Q: What does GGA-PBEsol give for CoZn2Al6 (P-62m) (remark: without LO-TO splitting)?
A: The top zone-centre optical mode is 330 1/cm.

Task: estimate the GGA-PBEsol result for YCu4Al2 (I4/mmm) (remark: without LO-TO splitting).
Answer: top zone-centre optical mode 479 1/cm

Task: estimate the r²SCAN result for SiTe₂ (silicon ditelluride) (I4̄2d) (remark: without LO-TO splitting).
Answer: top zone-centre optical mode 378 1/cm

Q: What does HSE12s give for MgYAu2Zn2 (P-3m1) (remark: without LO-TO splitting)?
A: The top zone-centre optical mode is 234 1/cm.